DFT results

| compound | system | method | remark | segregation energy from an interstitial site in bulk NiAl (negative if bound) (mean per solute atom) [eV] |
|---|---|---|---|---|
| O at the asymmetric 52.2° grain boundary (3 -4 0)/(2 -11 10) (Σ75) in CsCl-type NiAl | lowest arrangement found, 3.25 solute atoms per nm² | PBEsol | not checked against measurements; counted from an added atom in the bulk, though it's lower there on a host's site; a lower structure may exist; may depend on the cell's size | -2.48 |